## YRh2Ga2 [P4/nmm]
PET-OMAD-S (machine-learned potential) results
remark: without LO-TO splitting
highest-frequency Γ mode without LO–TO splitting: 275 cm-1